As on Si's site next to Sn on Si's site in α-quartz SiO2 (P3221) (charge 0, spin 1/2, about C1 symmetry, nucleus: Si with 4 O at 1.60 to 1.63 Å, 3.18 Å from the atom with the most spin) was studied in HSE06 hybrid DFT (remark: this charge is never the stable one), where its local spin population from Voronoi analysis equals 0.008 electrons, its net s-electron spin within the atom's projector augmented-wave sphere equals 0.001 electrons, its site-projected net spin of p character (PAW sphere) equals 0.003 electrons and its d-projected spin magnetization within the atom's PAW sphere equals 0.004 electrons.

Within r²SCAN on HSE06 geometries, Ag on Si's site in 3C-SiC (F-43m) (3C polytype, charge 0, spin 3/2, about Td symmetry, nucleus: Ag with 4 C at 2.14 Å, part of the defect and with the most spin) is found to have a local spin population from Voronoi analysis of 0.445 electrons.